DFT results

formula & symmetry & system & functional & remark & local moment on the Cr atom (charge +2, in its PAW sphere) [μB] & local moment on the Cr atom (charge +1, in its PAW sphere) [μB] & local moment on the Cr atom (charge 0, in its PAW sphere) [μB] & local moment on the Cr atom (charge -1, in its PAW sphere) [μB] \\
\hline
ordered GeSe0.25S0.75 & P-1, No. 2 & chromium interstitial, atomically ordered alloy & r²SCAN+rVV10 & a lower state may be missing & 3.16 & 3.49 & 3.14 & 2.89 \\